Within r²SCAN on HSE06 geometries, N(i) in HZO (Pc, No. 7) (polar orthorhombic phase, Hf and Zr in alternate (001) planes, charge +2, spin 1/2, about C1 symmetry, nucleus: O with 1 N at 1.37 Å, 2 Hf at 2.25 to 2.27 Å and 1 Zr at 2.54 Å, 1.37 Å from the atom with the most spin) is found to have a ¹⁷O nuclear quadrupole coupling e²Qq/h of -12.3 MHz and a ∫(ρ↑ − ρ↓) dV over the atom's Voronoi cell of 0.107 electrons. Within RPBE//rev-vdW-DF2, the reaction CHC(O)O* → CC(O)O* + H* on Mo(321) (remark: not checked against measurements) is found to have a Δ_rE for separately adsorbed species of -0.47 eV. Within rev-vdW-DF2, the CH3C(O)CHCCHC/Ir(111) adsorption system (remark: this method missed its lab check) is found to have a formation energy taking CH4(g), H2O(g) and H2(g) as reference states of 5.58 eV. an isolated system of one neutral manganese atom and one neutral gold atom (lowest electronic state found, relative to the separate atoms) was studied in scalar-relativistic r²SCAN (remark: not checked against measurements), where its interaction potential at an internuclear distance of 0.7 Å equals 743.0 eV, its interaction potential at an internuclear distance of 0.8 Å equals 426.8 eV, its interaction potential at an internuclear distance of 0.9 Å equals 255.2 eV, its interaction potential at an internuclear distance of 1 Å equals 157.0 eV, its interaction potential at an internuclear distance of 1.1 Å equals 98.80 eV and its interaction potential at an internuclear distance of 1.2 Å equals 63.57 eV.